Computed values

K on GaSb(001)
functional: r²SCAN with HSE06 band edges
remark: this method failed a lab check: a barrier's change between two contacts on one III–V crystal; this method failed a lab check: a barrier's change between two nitrides or other such compounds on Si or Ge
electron barrier: -0.00264 eV
hole barrier: 0.540 eV

tetragonal ZnGa₂Se₄(100)/tetragonal ZnP₂(001)
functional: r²SCAN+rVV10
work of separation: 0.373 J/m²
shortest distance across: 2.35 Å
interface dipole: 0.583 eV

δ-NbN(100)/hexagonal GaN(101̄0)
functional: r²SCAN+rVV10
remark: this method failed a lab check: work of separation
work of separation: 1.86 J/m²

hexagonal Sr(101̄0)/orthorhombic antiperovskite Sr₃SiO(010) Schottky contact
functional: r²SCAN+rVV10 with HSE06 band edges
remark: this method failed a lab check: a barrier's change between two metals on one substrate
electron barrier: 0.411 eV
hole barrier: 0.272 eV